Compound; Space group; Theory; Calculated energy band gap [eV]
orthorhombic ScBiAs2O8; Pnc2, orthorhombic; hybrid DFT (HSE06); 4.78